{"formula": "PbNiF6", "sg": "R-3, no. 148", "xc": "r²SCAN+U", "Ni–F nearest-neighbor distance [angstrom]": 1.99, "Pb–F nearest-neighbor distance [angstrom]": 2.08}
{"formula": "La4Cu6MnS10", "sg": "P-1, no. 2", "xc": "r2SCAN", "Cu–S nearest-neighbor distance [angstrom]": 2.26, "Mn–S nearest-neighbor distance [angstrom]": 2.56, "La–S nearest-neighbor distance [angstrom]": 2.88}